First-principles data

Within optB88-vdW//rev-vdW-DF2, an adlayer of MeCp on Al-terminated D023-ZrAl3(110) (1.47 nm² cell) (remark: not checked against measurements; lies above a mixture of thinner and denser layers in rev-vdW-DF2) is found to have a mean formation energy per adsorbate (3.4 per nm², against CH4(g) and H2(g)) of 5.57 eV.

Within HSE06, a B dopant on an O site in inverse spinel dizinc stannate in P4_122 (on the 8d site with 2 Zn + 2 Sn neighbours at a mean 2.11 Å) (remark: a lower state may be missing; an unsure finite-size correction; the host's gap may be too narrow) is found to have a transition level above valence band (+5/+3) of 1.49 eV and a transition level below conduction band (+5/+3) of 1.82 eV.

An O atom (bonded to 1 Ga and 3 Zn; 2.52 Å from the defect) at an O vacancy holding one H (charge -1; as H on metal; the missing O was bonded to 1 Ga and 3 Zn; nearest metals Zn at 1.7 Å, Ga at 1.7 Å, Zn at 1.8 Å, Zn at 2.1 Å and Zn at 3.7 Å) in amorphous gallium-zinc oxide (1:1 Ga:Zn) was studied in LAK on r2SCAN geometries (remark: such values missed their lab check; a learned potential made the glass; it may ionize in a larger cell; metals trap two of the electrons; the sign means little, as η is near 1), where its quadrupole coupling C_Q of ¹⁷O equals -1.82 MHz.

Within r2SCAN, an O atom (bonded to 1 In and 2 Zn; 3.62 Å from the defect) at an O vacancy holding two H (charge +2; as one H on metal and a hydroxyl; the missing O was bonded to 1 In and 2 Zn; nearest metals Zn at 1.9 Å, Zn at 2.0 Å, In at 2.2 Å, Zn at 2.7 Å and Zn at 3.1 Å) in amorphous indium gallium zinc oxide with an atomic ratio of In:Ga:Zn = 5:1:6 (remark: such values missed their lab check; a learned potential made the glass) is found to have a quadrupole coupling C_Q of ¹⁷O of 4.16 MHz and a field-gradient asymmetry η of 0.66.

Within r2SCAN molecular dynamics, one impact of a neutral 5 eV F atom on pristine Si(100) in the p(2×2) asymmetric-dimer structure (incident along the normal, aimed at a point 0.1 Å from the highest Si atom, on a line that passes 0.10 Å from Si at the top and 1.82 Å from Si 1.4 Å below the top, slab at 0 K, at the moment of the greatest force on the projectile) (remark: the total energy wasn't well conserved; one trajectory, not a mean) is found to have a kinetic energy of the projectile of 1.07 eV.

Within dielectric-dependent range-separated hybrid r2SCAN, Si-for-Ga substitution in a freestanding monolayer of GaTe is found to have a most stable charge with Fermi level in mid gap of 1 e, a highest stable charge of 1 e and a lowest stable charge of -1 e.

The reaction Si-O + HF → Si-F + H-O of one molecule with one Si-O bond in La2Si2O7 glass (at one 1.63 Å bond picked for a low transition state, with the attacked Si bonded to 4 O, and the leaving O to 1 Si and 2 La at angles of 94° and 133° to the bond) was studied in PBE0-D3(BJ) on r2SCAN+rVV10 geometries (remark: a learned potential made the glass), where its calculated gap of the cell at Γ (before the molecule comes) equals 6.96 eV.

Si–N bond cleavage by F⁻ in the silicon nitride cluster model Si(OH)3-NH2 in aqueous solution (6 further explicit waters, etchant at 1 mol/L, associative path) was studied in r2SCAN-D4/SMD//B3LYP-D4 (remark: this method missed its lab check; the change with temperature is unreliable; ωB97M-V's Si-N barriers are far below those from measured etch rates), where its log10 of the Eyring rate per bond in s⁻¹ (80 °C, 1 mol/L of etchant) equals 7.2.